First-principles data

| compound | symmetry | case | expt. | functional | remark | result |
|---|---|---|---|---|---|---|
| TiVRhGa | F-43m | (110) surface, 4.3 Å film | - | hybrid DFT (HSE06) | - | net spin moment 0.77 Bohr magnetons per atom |
| RbScGeBr6 | P312 | - | - | PET-MAD-S 1.6+D3(BJ) (machine-learned potential) | - | bulk modulus K 14 GPa |
| SrNi2Ge | P6_3/mmc | - | - | r2SCAN+rVV10 | - | density of states within about 0.4 eV of the Fermi energy 0.569 states/eV per atom |
| Ca2MgCu2 | P-3m1 | neutral H interstitial, 30-atom cell | - | hybrid DFT (HSE06) | - | density of states within about 0.4 eV of the Fermi energy 0.536 states/eV per atom |
| K6O2Se | P-31m | (11-20) surface, film 3.4 angstroms in thickness | - | DFT (PBEsol) | - | surface formation energy 0.24 J/m² |
| cubic potassium silicofluoride | Fm-3m | - | - | DFT (LDA) | doubtful | directional harmonic mean hole mass ⟨1/m_h*⟩⁻¹ 4.309 m_0 |
| Zn2PAt | I-42d | (110) surface, film 4.2 angstroms in thickness | - | HSE12 | - | calculated electronic band gap 3.37 eV |
| L12 Fe3Ga | Pm-3m | Zr substituting for Ga, 1 in 8 | - | DFT (LDA) | - | density of states within about 0.4 eV of the Fermi energy 0.942 states/eV per atom; spin polarisation in the vicinity of the Fermi level -24.59 %; net spin magnetisation per cell 51.03 μ_B; largest on-site spin moment 2.178 μ_B |
| Hf2ZrC2N | P-3m1 | (11-20) surface, film 4.9 angstroms in thickness | - | hybrid DFT (HSE06) | - | calculated electronic band gap 0.00 eV |
| Ru6Pt | R-3m | (0001) surface, 15.4 Å film | - | HSE12s | - | calculated electronic band gap 0.00 eV |
| vanadia | C2/m | - | V2O5 (Pmmn): formation enthalpy -373 kcal/mol (298 K) | rVV10 | doubtful: it relaxed to a cell whose proportions differ from the given one's by over 8% | E_f -2.44 eV atom⁻¹ |
| Zr2Zn3Ga3 | Pmmm | neutral Zn vacancy (site 1 of 3), 32-atom cell, from the pure elements | - | PET-MAD-S 1.6 (machine-learned potential) | - | defect formation energy 1.27 eV |
| famatinite-type Cu3AsSe4 | - | vanadium incorporated on the copper sublattice (site 2 of 2), doped with 16.7% vanadium | - | HISS | - | density of states within about 0.4 eV of the Fermi energy 0.046 states/eV per atom |
| Ti4CrC2N3 | R3m | fluorine incorporated on the nitrogen sublattice (F_N) (site 1 of 3), substituted fraction x = 1/12 | - | PBEsol+DMFT | - | maximum long-time d-shell magnetic moment in the paramagnetic phase 2.481 μ_B; maximum instantaneous local moment of a d shell 2.808 μ_B |
| TlZnCl3 | C2/m | (001) surface, 9.7 Å film | - | hybrid DFT (HSE06) | - | average nearest-neighbor distance 2.433 Å; film thickness measured between the outermost atomic centers 7.542 Å; minimum distance between any two atoms 2.219 Å |
| Ra3Mg2Sb4 | C2/m | - | - | DFT (r2SCAN) | - | calculated electronic gap between occupied and empty levels 0.000 eV |
| MgZnGe2P4 | I-4 | - | - | SCAN+rVV10 | - | m_e* 0.23 m_0 |
| BeCdGeO4 | I-4 | indium incorporated on the germanium sublattice (In_Ge), substituted fraction x = 1/5 | - | hybrid DFT (HSE06) | - | calculated widest DOS gap near the Fermi level E_F 2.946 eV; calculated electronic gap between occupied and empty levels 0.554 eV; net spin magnetisation per cell 1 μ_B; largest on-site spin moment 0.186 μ_B |
| Zr3Ti3GaBiSb | P-6 | - | - | DFT (r2SCAN) | - | mass density 7.418 g/cc; average nearest-neighbor distance 2.755 Å; a-axis lattice constant 7.300 Å; lattice parameter c 3.967 Å; mean interatomic distance between antimony and its 9 nearest neighbouring atoms 2.940 Å; mean interatomic distance between bismuth and its 9 nearest neighbouring atoms 2.980 Å |
| CaZnPH | P63mc | (11-20) surface, 4.0 Å film | - | HISS | - | calculated electronic band gap 3.26 eV |
| Hf3Zr4TaN8 | R-3m | lead incorporated on the zirconium sublattice (Pb_Zr) (site 1 of 2), substituted fraction x = 1/8 | - | OFR2 | doubtful: it includes the strain energy of another functional's geometry | ΔE_sub 6.20 eV |
| MgZrNi2Bi2 | Fdd2 | tantalum incorporated on the zirconium sublattice (Ta_Zr), substituted fraction x = 1/4 | - | PET-MAD-S 1.6+D3(BJ) (machine-learned potential) | - | ΔE_sub 2.14 eV |
| MgHg2Te3 | Cc | (010) surface, film 6.9 angstroms in thickness | - | HISS | - | calculated lowest direct band-gap energy E_dir 2.138 eV |
| MgMo4Ir5 | P4/mmm | (110) surface, film 7.8 angstroms in thickness | - | DFT (LDA) | - | WF 4.58 eV |